DFT results

HSE gives Zn2HfO4 (space group C2/m) (ε_biax = +1% in the (010) plane) a lowest optical phonon at the zone centre (negative if imaginary) of 87.71 cm⁻¹.
r²SCAN predicts that YScIn2N4 (space group P4mm) (ε_biax = -2% in the (001) plane) has a lowest optical phonon at the zone centre (negative if imaginary) of 109.4 cm⁻¹.
PET-OMat-S (machine-learned potential) predicts that YZr4O9 (space group P1) (external pressure of 5 GPa) has a lowest optical phonon at the zone centre (negative if imaginary) of 108.6 cm⁻¹.
r²SCAN predicts that SnGe4C (space group Imm2) (external pressure of 3 GPa) has a lowest optical phonon at the zone centre (negative if imaginary) of 55.49 cm⁻¹.
r²SCAN gives RhIn2 (space group P4/mmm) (on the lattice of CoIn2) a lowest optical phonon at the zone centre (negative if imaginary) of 101.8 cm⁻¹.
r²SCAN gives BaIr2Ru (space group R3m) a lowest optical phonon at the zone centre (negative if imaginary) of 44.85 cm⁻¹.
MACE-MPA-0 (machine-learned potential) gives Au2ZnGa2 (space group P-3m1) a lowest optical phonon at the zone centre (negative if imaginary) of 36.43 cm⁻¹.
GGA-PBEsol gives ZnAlSbTe (space group R3m) (+1% uniaxial strain along [1-100]) a lowest optical phonon at the zone centre (negative if imaginary) of 43.57 cm⁻¹.